Ba(PF6)2 (barium hexafluorophosphate) [P-4m2]
functional: r²SCAN+rVV10
magnetic moment: 0.0 μB/atom

Fe5 Li2 O16 Si5 [P1]
functional: r²SCAN+U
remark: the magnetic order is undecided
magnetic moment: 0.1 μB/atom

Ba1 Be2 N2 [I4/mcm]
functional: r2SCAN meta-GGA
magnetic moment: 0.0 μB/atom

Bi1 Hf2 Na1 O6 [Imm2]
functional: HSE06 hybrid DFT
magnetic moment: 0.0 μB/atom

Ag1 Cu1 Hg1 Sn1 Te4 [I-4]
functional: r²SCAN+rVV10
magnetic moment: 0.0 μB/atom

C4 Mn1 Th2 [Ibam]
functional: r2SCAN meta-GGA
magnetic moment: 0.0 μB/atom

C5 Nb1 Ta2 Ti2 [R3m]
functional: r2SCAN meta-GGA
magnetic moment: 0.0 μB/atom

SrTi(BO3)2 [R-3]
functional: r2SCAN meta-GGA
magnetic moment: 0.0 μB/atom